Within HSE06 at r2SCAN's lattice, As on Si's site next to interstitial C in 4H-SiC [P63mc] (4H polytype, charge -1, C1 symmetry, local vibrational mode: the highest of 2, mainly a stretch of C-C) is found to have a harmonic wavenumber ν̃ of 1372 cm^-1.
Within PBEsol, the band of the O-H stretch of weakly hydrogen-bonded OH bonded to Si (the higher in wavenumber of 2 such; 2 modes per cell) at the reacting site before the step O-H* + Si(nPr)Cl3 → O-SiCl3* + C3H8 on (101)-oriented alpha-cristobalite SiO$_{2}$ with 4.9 Q3 Si-OH surface sites per nm² (slab model with a cell area of 1.6 nm²) (remark: such values missed their lab check in r2SCAN+rVV10) is found to have an intensity-weighted harmonic frequency ΣI_iω_i/ΣI_i of 3588 cm^-1.
Within PBEsol, the band of the antisymmetric N-H stretch of NH2 bonded to Hf (one mode per cell) at the reacting site before the step N-Hf(NH2)(NMe2)2* + NH3 → N-Hf(NH2)2(NMe2)* + HNMe2 (earlier: Hf(NMe2)4 binds at N-H and loses NMe2 as HNMe2, then NH3 replaces the grafted group's NMe2 with NH2, releasing HNMe2) on β-Si$_{3}$N$_{4}$(0001) with surface densities of 6.0 nm⁻² for NH$_{2}$ and 6.0 nm⁻² for NH (slab model with a cell area of 1.5 nm²) (remark: such values missed their lab check in r2SCAN+rVV10) is found to have a band position (harmonic approximation) of 3479 cm^-1.
The Nb-Si pair (Nb$_{Zr}$–Si$_{Zr}$) in monoclinic zirconium dioxide [P2$_{1}$/c, No. 14] (charge +1, C1 symmetry, local vibrational mode: the highest of 2, mainly a stretch of O-Si) was studied in r2SCAN (remark: its lab check passed, but had no case like this), where its harmonic wavenumber ν̃ equals 941 cm^-1, its harmonic wavenumber for ²⁸Si → ³⁰Si isotopic substitution at the Si atom of the defect equals 935 cm^-1 and its harmonic vibrational frequency with ¹⁸O substituted for ¹⁶O at an O site 1.64 Å from the defect Si atom equals 904 cm^-1.
The band of the rock of CH3 bonded to C (mixed with the C-C stretch of CH3 bonded to C; the 3rd highest in wavenumber of 3 such; 2 modes per cell) at the reacting site before the step O-H* + O-SiH2(NHtBu)* → (O)2SiH2* + tBuNH2 (earlier: SiH2(NHtBu)2 binds at O-H and loses NHtBu as tBuNH2) on a-InGaZnO$_{4}$ with 6.9 surface OH sites per nm² (slab model with a cell area of 1.2 nm²) was studied in r2SCAN+rVV10 (remark: such values missed their lab check in r2SCAN+rVV10; one small patch, and a learned potential made the glass), where its intensity-weighted harmonic frequency ΣI_iω_i/ΣI_i equals 940 cm^-1 and its harmonic wavenumber after deuteration (H → D) equals 753 cm^-1.
Within r2SCAN+rVV10, the band of the bend of CH bonded to two C and Mo (mixed with the C-C stretch of CH bonded to two C and Mo; the higher in wavenumber of 2 such; one mode per cell) at the reacting site after the step RuCp2 → Ru(C5H5)* + C5H5* on bare (110)-oriented Mo (slab model with a cell area of 1.1 nm²) (remark: such values missed their lab check in r2SCAN+rVV10; the product may have lower forms) is found to have a band position (harmonic approximation) of 1352 cm^-1.
Within r2SCAN+rVV10, a loss peak (mostly the Si-H stretch of SiH bonded to three Si) in the infrared difference spectrum (after less before, reacting groups only, field normal to the surface, 20 cm-1 line width) of the step AsH3(g) → AsH2* + H* (at two bonded surface atoms (bare Ge and bare Ge)) on otherwise H-covered Si(110) (1.3 nm² cell) (remark: the product may have lower forms) is found to have a band position (harmonic approximation) of 2139 cm^-1.
The band of the Al-N stretch of NH2 bonded to Al (one mode per cell) at the reacting site after the step N-H* + Hf(NEtMe)4 → N-Hf(NEtMe)3* + HNEtMe on AlN(10-10) with all Al on-top sites singly occupied by NH$_{2}$ and all N on-top sites by H (slab model with a cell area of 0.9 nm²) was studied in r2SCAN+rVV10 (remark: noisy force constants; the product may have lower forms), where its band position (harmonic approximation) equals 726 cm^-1 and its harmonic wavenumber after deuteration (H → D) equals 707 cm^-1.
Within PBEsol, the band of the antisymmetric Al-F stretch of F bonded to two Al (mixed with the Al-F stretch of F bonded to two Al; the higher in wavenumber of 2 such; 2 modes per cell) on fluorinated α-Al2O3(0001), with 15.3 bridging F per nm² (1.4 nm² cell) (remark: such values missed their lab check in r2SCAN+rVV10) is found to have an intensity-weighted harmonic frequency ΣI_iω_i/ΣI_i of 568 cm^-1.
The Zr-O pair (Zr$_{Y}$–O$_{i}$) in C-type yttria (charge -1, C1 symmetry, local vibrational mode: the 3rd highest of 3, mostly of atoms other than the defect's O) was studied in r2SCAN (remark: its lab check passed, but had no case like this; may lie within the host's longitudinal optical band), where its harmonic wavenumber ν̃ equals 628 cm^-1.
Lu on Hf's site next to S on O's site in monoclinic HfO2 [P21/c] (charge +3, at a 3-fold site of O, C1 symmetry, local vibrational mode: the 2nd highest of 2, mainly a stretch of O-S) was studied in HSE06 at r2SCAN's lattice (remark: its lab check passed, but had no case like this; may lie within the host's longitudinal optical band), where its harmonic wavenumber ν̃ equals 893 cm^-1.
The band of the symmetric N-C stretch of CH3 bonded to N (4 modes per cell) at the reacting site after the step Hf(NMe2)4 → Hf(NMe2)3* + NMe2* on bare GaN(10-10) (1.0 nm² cell) was studied in r2SCAN+rVV10 (remark: the product may have lower forms), where its intensity-weighted harmonic frequency ΣI_iω_i/ΣI_i equals 929 cm^-1 and its harmonic wavenumber after deuteration (H → D) equals 817 cm^-1.
The Bi-C pair (Bi$_{Ge}$–C$_{Ge}$) in germanium (at the measured lattice, charge -1, C3v symmetry, local vibrational mode: the highest of 2, 2-fold degenerate) was studied in RPBE (remark: the structure may be metastable in r2SCAN; may depend on the cell's size and k-points), where its harmonic wavenumber ν̃ equals 564 cm^-1.
The Cd-H pair (Cd$_{In}$–H$_{i}$) in indium phosphide (charge 0, C3v symmetry, local vibrational mode: the 3rd highest of 3 found about its light atoms, mostly of atoms other than the defect's H, in a phonon gap) was studied in RPBE at r2SCAN's lattice (remark: its lab check passed, but had no case like this), where its vibrational wavenumber in the harmonic approximation using a cell with 64 sites and a single k point equals 221 cm^-1.
The band of the O-H stretch of OH bonded to Hf and La (one mode per cell) at the reacting site after the step O-HfCl3* + H2O → O-HfCl2(OH)* + HCl (earlier: HfCl4 binds at O-H and loses Cl as HCl) on hydroxylated hexagonal La2O3(0001), with 10.0 OH per nm² (1.2 nm² cell) was studied in PBEsol (remark: such values missed their lab check in r2SCAN+rVV10; one of several forms of this termination; the product may have lower forms), where its band position (harmonic approximation) equals 3708 cm^-1.
Within rev-vdW-DF2, the band of the twist of CH2 bonded to C and S (mixed with the rock of CH3 bonded to C; one mode per cell) at the reacting site after the step EtSH → SEt* + H* (EtSH dissociates at a bond to H) on bare (110)-oriented W (slab model with a cell area of 1.1 nm²) (remark: such values missed their lab check in r2SCAN+rVV10; the product may have lower forms) is found to have a band position (harmonic approximation) of 971 cm^-1.
Within r2SCAN, the F-O pair (F$_{i}$–O$_{i}$) in zinc blende SiGe (an ordered alloy, charge +1, Cs symmetry, local vibrational mode: the 4th highest of 5, in a phonon gap) (remark: its lab check passed, but had no case like this) is found to have a harmonic wavenumber ν̃ of 302 cm^-1, a harmonic wavenumber after ¹⁶O → ¹⁸O isotopic substitution of the defect's oxygen of 302 cm^-1 and a harmonic frequency with one ²⁸Si atom 1.61 Å from the defect's O replaced by ³⁰Si of 298 cm^-1.
The Si-H pair (Si$_{As}$–H$_{i}$) in cubic boron arsenide (charge 0, Cs symmetry, local vibrational mode: the highest of 9, mainly a stretch of B-H) was studied in HSE06 at r2SCAN's lattice (remark: rough, as the stretch pulls hard on its neighbours), where its vibrational wavenumber in the harmonic approximation using a cell with 64 sites and a single k point equals 2634 cm^-1.
A gain peak (mostly the antisymmetric deformation of CH3 bonded to C) in the infrared difference spectrum (after less before, reacting groups only, field normal to the surface, 20 cm-1 line width) of the step ZnEt* → Zn* + Et* (earlier: ZnEt2 dissociates at its bond to Et) on bare (0001)-oriented Ru (slab model with a cell area of 1.0 nm²) was studied in r2SCAN+rVV10 (remark: such values missed their lab check in r2SCAN+rVV10; the product may have lower forms), where its band position (harmonic approximation) equals 1465 cm^-1.
Mg on C's site next to interstitial C in C [Fd-3m] (charge -1, C1 but nearly Cs symmetry, local vibrational mode: the 2nd highest of 2 found about its light atoms, mostly of atoms other than the defect's C) was studied in PBEsol at r2SCAN's lattice, where its harmonic wavenumber ν̃ equals 1586 cm^-1.
Within PBEsol, the band of the antisymmetric Si-C stretch of CH3 bonded to Si (mixed with the rock of CH3 bonded to Si; N-Si stretch of Si bonded to three C and N; the higher in wavenumber of 2 such; one mode per cell) at the reacting site after the step SiMe3Cl → SiMe3* + Cl* on pristine TiN(100) (slab model with a cell area of 1.2 nm²) (remark: such values missed their lab check in r2SCAN+rVV10; the product may have lower forms) is found to have a band position (harmonic approximation) of 713 cm^-1.
Within r2SCAN+rVV10, a gain peak (mostly the antisymmetric C-H stretch of CH3 bonded to In) in the infrared difference spectrum (after less before, reacting groups only, field normal to the surface, 20 cm-1 line width) of the step InMe3 → InMe2* + Me* on bare (111)-oriented Rh (slab model with a cell area of 1.0 nm²) (remark: such values missed their lab check in r2SCAN+rVV10; the product may have lower forms) is found to have a band position (harmonic approximation) of 3122 cm^-1.
Within r2SCAN, the Si-Si pair (Si$_{Hf}$–Si$_{Hf}$) in HZO [Pc, No. 7] (polar orthorhombic phase, Hf and Zr in alternate (001) planes, charge 0, C1 symmetry, local vibrational mode: the highest of 3 found about its light atoms, mostly of atoms other than the defect's Si and Si) (remark: its lab check passed, but had no case like this; may lie within the host's longitudinal optical band) is found to have a harmonic wavenumber ν̃ of 828 cm^-1, a vibrational wavenumber in the harmonic approximation using a cell with 96 sites and a single k point of 833 cm^-1, a harmonic frequency with ³⁰Si replacing ²⁸Si at both Si sites of the defect of 827 cm^-1 and a harmonic vibrational frequency with ¹⁸O substituted for ¹⁶O at an O site 1.71 Å from the defect Si atom of 806 cm^-1.
Within r2SCAN, Se on S's site next to interstitial H in 2H-MoS2 [P63/mmc] (2H polytype, at the measured lattice, charge -1, Cs symmetry, local vibrational mode: the 2nd highest of 3, a bend or wag of H across its bond to S) is found to have a harmonic wavenumber ν̃ of 769 cm^-1, a wavenumber ν̃ in the harmonic approximation for ²H on the defect's H site of 552 cm^-1 and an ω$_{harm}$ (³²S → ³⁴S, one atom 1.44 Å from the defect H) of 769 cm^-1.